DFT results

vdW-DF2 predicts that wurtzite AlP (P63mc) has a calculated band gap of 2.27 eV. Experiment gives AlP (F-43m) a band gap of 2.45 eV (300 K). LDA predicts that MnAu4 (I4/m) has a N(E) within ~0.2 eV of E_F of 0.304 states/eV per atom, an electron spin polarization in an energy window around E_F of -6.77 % and a maximum local spin moment of 3.842 μ_B. Experimentally, MnAu4 (I4/m) has an ordered moment of 4.15 μB (for Mn, ordered alloy).